First-principles data

We ran r2SCAN+rVV10 on O-deficient orthorhombic Pca2_1 ZrO$_{2}$ with uncompensated vacancies on 1.56% of the O sites ((001) film at +2% biaxial strain, Zr32O63 cell, single domain, axis 1 the long one and 3 along the polarization as counted from fluorite) (remark: not checked against measurements) and found that its second-order elastic constant C44 is 82 GPa, its second-order elastic constant C55 is 73 GPa and its second-order elastic constant C66 is 104 GPa.

When vacancy-compensated Mg-doped Pca2₁ Hf$_{0.5}$Zr$_{0.5}$O$_{2}$, Mg on 3.12% of cation sites and vacancies on 1.56% of O sites ((111) film at 0% biaxial strain, one quasi-random Zr16Hf15MgO63 cell, single domain, axis 1 the long one and 3 along the polarization as counted from fluorite) is calculated with r2SCAN+rVV10 (remark: not checked against measurements), the second-order elastic constant C44 is 86 GPa, the second-order elastic constant C55 is 84 GPa and the second-order elastic constant C66 is 121 GPa.

When polar o-ZrO$_{2}$ with 6.25% of the cations replaced by Ti ((001) film at +3% biaxial strain, one quasi-random Zr30Ti2O64 cell, single domain, axis 1 the long one and 3 along the polarization as counted from fluorite) is calculated with GGA-PBEsol (remark: not checked against measurements), the second-order elastic constant C44 is 70 GPa, the second-order elastic constant C55 is 11 GPa and the second-order elastic constant C66 is 68 GPa.

When vacancy-compensated Dy-doped Pca2₁ ZrO$_{2}$, Dy on 6.25% of cation sites and vacancies on 1.56% of O sites (stress-free, one quasi-random Zr30Dy2O63 cell, single domain, axis 1 the long one and 3 along the polarization as counted from fluorite) is calculated with r2SCAN+rVV10 (remark: not checked against measurements), the second-order elastic constant C44 is 82 GPa, the second-order elastic constant C55 is 77 GPa and the second-order elastic constant C66 is 111 GPa.

We ran DFT-LDA on polar orthorhombic (Pca21) HfO2 with Nd on 6.25% of the cation sites and compensating vacancies on 1.56% of the O sites (stress-free, one quasi-random Hf30Nd2O63 cell, single domain, axis 1 the long one and 3 along the polarization as counted from fluorite) (remark: not checked against measurements) and found that its second-order elastic constant C44 is 90 GPa, its second-order elastic constant C55 is 88 GPa and its second-order elastic constant C66 is 124 GPa.

When vacancy-compensated In-doped Pca2₁ Hf$_{0.5}$Zr$_{0.5}$O$_{2}$, In on 12.5% of cation sites and vacancies on 3.12% of O sites (stress-free, one quasi-random Hf14Zr14In4O62 cell, single domain, axis 1 the long one and 3 along the polarization as counted from fluorite) is calculated with HSE (remark: not checked against measurements), the second-order elastic constant C44 is 73 GPa, the second-order elastic constant C55 is 49 GPa and the second-order elastic constant C66 is 89 GPa.

We ran GGA-PBEsol on vacancy-compensated Tm-doped Pca2₁ HfO$_{2}$, Tm on 12.5% of cation sites and vacancies on 3.12% of O sites (stress-free, one quasi-random Hf28Tm4O62 cell, single domain, axis 1 the long one and 3 along the polarization as counted from fluorite) (remark: not checked against measurements) and found that its second-order elastic constant C44 is 74 GPa, its second-order elastic constant C55 is 56 GPa and its second-order elastic constant C66 is 101 GPa.

When vacancy-compensated Y-doped Pca2₁ Hf$_{0.5}$Zr$_{0.5}$O$_{2}$, Y on 6.25% of cation sites and vacancies on 1.56% of O sites ((001) film at +1% biaxial strain, one quasi-random Hf15Zr15Y2O63 cell, single domain, axis 1 the long one and 3 along the polarization as counted from fluorite) is calculated with r2SCAN+rVV10 (remark: not checked against measurements), the second-order elastic constant C44 is 85 GPa, the second-order elastic constant C55 is 75 GPa and the second-order elastic constant C66 is 109 GPa.